Simulation summary

AlCuSSe (I2$_{1}$2$_{1}$2$_{1}$)
functional: r²SCAN
r2SCAN electronic dielectric constant: 6.48

Hg2BeTe3 (Cmc21)
functional: r²SCAN
r2SCAN electronic dielectric constant: 10.37

Ga$_{2}$GeN$_{4}$Zn (Pmn2$_{1}$)
functional: r²SCAN
r2SCAN electronic dielectric constant: 5.49

antiperovskite ClLi$_{3}$O
functional: r²SCAN
r2SCAN electronic dielectric constant: 2.98

Ga$_{2}$SeTe (P$\bar{6}$m2)
functional: r²SCAN
r2SCAN electronic dielectric constant: 8.08

MgTe$_{5}$Zn$_{4}$ (I$\bar{4}$)
functional: r²SCAN
r2SCAN electronic dielectric constant: 7.14

AgAlCd$_{2}$S$_{4}$ (I$\bar{4}$2m)
functional: r²SCAN
r2SCAN electronic dielectric constant: 5.34

InNbO4 (C2/m)
functional: r²SCAN
r2SCAN electronic dielectric constant: 4.16

BiI$_{2}$LaO$_{2}$ (P4mm)
functional: r²SCAN
r2SCAN electronic dielectric constant: 5.70

Zr3WN6 (Cmc21)
functional: r²SCAN
r2SCAN electronic dielectric constant: 8.71

AgZn2GaSe4 (I-42m)
functional: r²SCAN
r2SCAN electronic dielectric constant: 7.05

CdCu$_{2}$SSiTe$_{3}$ (Cm)
functional: r²SCAN
r2SCAN electronic dielectric constant: 9.79

CaCd3O4 (Imm2)
functional: r²SCAN
r2SCAN electronic dielectric constant: 4.59

kappa-Al$_{2}$O$_{3}$
functional: r²SCAN
r2SCAN electronic dielectric constant: 3.03
lab value: Al2O3 (phase not stated): electronic permittivity 3.1

S$_{6}$SiSn$_{4}$ (Cc)
functional: r²SCAN
r2SCAN electronic dielectric constant: 8.38

BaCuSiTe$_{3}$ (Pc)
functional: r²SCAN
r2SCAN electronic dielectric constant: 7.59

HgMg$_{2}$Te$_{3}$ (Imm2)
functional: r²SCAN
r2SCAN electronic dielectric constant: 6.62

BiO$_{4}$Sc (P2/c)
functional: r²SCAN
r2SCAN electronic dielectric constant: 5.40

O$_{24}$Tm$_{5}$Y$_{11}$ (P1)
functional: r²SCAN
r2SCAN electronic dielectric constant: 3.74

O$_{4}$SnW (Pnna)
functional: r²SCAN
r2SCAN electronic dielectric constant: 6.29

double perovskite AlCa$_{2}$O$_{6}$Ta
functional: r²SCAN
r2SCAN electronic dielectric constant: 4.00

Ca6TiO8 (Fm-3m)
functional: r²SCAN
r2SCAN electronic dielectric constant: 3.58

Cu$_{2}$O$_{2}$Pb (C2/c)
functional: r²SCAN
r2SCAN electronic dielectric constant: 8.27

PbBiO2I (I4mm)
functional: r²SCAN
r2SCAN electronic dielectric constant: 6.76

Cs2KTa(O2)4 (I-42m)
functional: r²SCAN
r2SCAN electronic dielectric constant: 2.69

BaO$_{6}$Pb$_{2}$Sr (Pmn2$_{1}$)
functional: r²SCAN
r2SCAN electronic dielectric constant: 6.25

Se$_{4}$SnZn$_{2}$ (I$\bar{4}$2m)
functional: r²SCAN
r2SCAN electronic dielectric constant: 6.97

CuAl5Te8 (P-42m)
functional: r²SCAN
r2SCAN electronic dielectric constant: 7.73

HgAl2Te4 (I-4)
functional: r²SCAN
r2SCAN electronic dielectric constant: 8.16

GeLa$_{2}$MgO$_{6}$ (R$\bar{3}$)
functional: r²SCAN
r2SCAN electronic dielectric constant: 4.38

ilmenite-type LiNbO3 (R-3)
functional: r²SCAN
r2SCAN electronic dielectric constant: 4.15
lab value: LiNbO3 (R3c): electronic permittivity 4.5 (single crystal, at 1060 nm, square of refractive index at 1.06 um)

Al$_{2}$Mg$_{2}$S$_{5}$ (P$\bar{3}$m1)
functional: r²SCAN
r2SCAN electronic dielectric constant: 4.46